{"compound": "Ba4TiSn3Si12O36", "space_group": "P312", "method": "DFT (r2SCAN)", "titanium electric field gradient (Vzz) [×10²¹ V/m²]": -0.022, "quadrupole asymmetry parameter for titanium": 0.00, "modulus of the titanium nuclear quadrupole coupling e²Qq/h [MHz]": 0.131, "highest ν_NQR(Ti) [MHz]": 0.028}
{"compound": "Li3Sr2NbN4", "space_group": "Pnnm", "method": "DFT (r2SCAN)", "niobium electric field gradient (Vzz) [×10²¹ V/m²]": 6.48, "quadrupole asymmetry parameter for niobium": 0.03, "modulus of the niobium nuclear quadrupole coupling e²Qq/h [MHz]": 50.1, "highest ν_NQR(Nb) [MHz]": 8.36}